Simulation summary

| compound | space group | system | functional | E_strain [meV per atom] | ⟨σ∥⟩ (tension positive) [GPa] |
|---|---|---|---|---|---|
| Sc2Sr3O6 | I4/mmm | -2.4% biaxial strain in the (001) plane | vdW-DF3-opt1 | 13.71 | -6.173 |